Simulation summary

Se<sub>2</sub>S in C2, No. 5, (001)-plane biaxial strain: -2% | HSE06@PBE | computed band gap 1.4 eV
fcc cobalt, magnetic ordering: ferromagnetic | PBE | magnetic moment 1.6 μB per atom [lab value: Co (fcc, Fm-3m): saturation moment per atom 1.7 μB (bulk phase value)]